Calculated properties

SrFe4Sn6 (Fmm2) / r²SCAN / number of electrons in occupied 3d states per Fe atom 6.8 / centre of gravity of the occupied Fe 3d states with respect to the Fermi energy -2.76 eV / number of electrons in occupied 5s states per Sn atom 1.6 / centre of gravity of the occupied Sn 5s states with respect to the Fermi energy -7.41 eV / number of electrons in occupied 5p states per Sn atom 2.8 / centre of gravity of the occupied Sn 5p states with respect to the Fermi energy -3.14 eV
FeNb4C2S4 (P2/m) / r²SCAN / number of electrons in occupied 3d states per Fe atom 6.5 / centre of gravity of the occupied Fe 3d states with respect to the Fermi energy -3.18 eV / number of electrons in occupied 4d states per Nb atom 4.0 / number of electrons in occupied 2p states per C atom 3.2 / centre of gravity of the occupied C 2p states with respect to the Fermi energy -4.68 eV / number of electrons in occupied 3p states per S atom 4.6